Calculations on Ga2PN (Amm2) with r2SCAN+rVV10 yield a density of 4.565 g/cm³, a mean distance to the nearest neighbour of 1.949 Å, a lattice constant a of 3.599 Å, a lattice constant c of 6.106 Å and a mean distance from the Ga site to its first shell of neighbours of 1.897 Å.